At the GGA-PBE level, HfSi3O8 (C2/m) shows a theoretical density of 5.931 g cm⁻³, an average nearest-neighbor distance of 1.823 Å, an a-axis lattice constant of 8.651 Å, a b lattice parameter of 5.763 Å, a length of lattice vector c of 4.392 Å and a ∠(a, c) of the conventional cell of 92.35 degrees.
At the PW91 level, the tantalum vanadium oxide TaVO5 (Pm) (remark: doubtful: it includes the strain energy of another functional's geometry) shows a heat of formation of -2.66 eV per atom.